Simulation summary

At the PBEsol level, AuAg$_{3}$La$_{2}$Si$_{4}$ (space group No. 21) (at p = 3 GPa) shows a volume of 18.6 Å³/atom.